Simulation summary

Si(110) with an on-top H monolayer (one per top Si) plus an additional 0.8 HCl per nm², recoil ejection of H from the surface, 3.875 eV primary knock-on atom H in the topmost position, 1 H–Si bond to the slab, directed along the normal toward vacuum, 1.25 nm² cell, 0 K, one simulation; r2SCAN molecular dynamics; highest force resisting the escape of H from the surface 2.93 eV/Å; height of the H atom above its initial position when the force peaks 0.62 Å; exit angle relative to the surface normal as the hydrogen breaks free 30 °; in-plane kinetic energy of H on leaving the surface 0.06 eV; E_kin of the slab at the instant the ejected H clears the surface 0.04 eV; largest substrate-atom displacement u_max at the instant the emitted H gets clear 0.09 Å
amorphous Si2N2O terminated by 1.7 NH2, 3.4 OH and 3.4 NH per nm², recoil ejection of H from the surface, single trajectory, H bonded to 1 surface O atom and 1.06 Å lower than the highest atom, given 7.368 eV of kinetic energy along the outward normal, 1.18 nm² supercell, T = 0 K; r2SCAN molecular dynamics (remark: a learned potential made the glass); highest force resisting the escape of H from the surface 5.71 eV/Å; height of the H atom above its initial position when the force peaks 1.14 Å; exit angle relative to the surface normal as the hydrogen breaks free 81 °; in-plane kinetic energy of H on leaving the surface 1.71 eV; E_kin of the slab at the instant the ejected H clears the surface 0.19 eV; largest substrate-atom displacement u_max at the instant the emitted H gets clear 0.17 Å
rearranged form of amorphous HfO2 with F, then modified (added HF: 0.8 per nm²), recoil ejection of H from the surface, kick along the outward normal to the H atom, which has 1 H-O bond to the surface and lies 2.64 Å below the highest atom, 1.19 nm² cell at 0 K, one trajectory after a recoil of 7.959 eV; r2SCAN molecular dynamics (remark: a learned potential made the glass); highest force resisting the escape of H from the surface 4.69 eV/Å; height of the H atom above its initial position when the force peaks 1.25 Å; exit angle relative to the surface normal as the hydrogen breaks free 68 °; in-plane kinetic energy of H on leaving the surface 1.55 eV; E_kin of the slab at the instant the ejected H clears the surface 0.19 eV; largest substrate-atom displacement u_max at the instant the emitted H gets clear 0.28 Å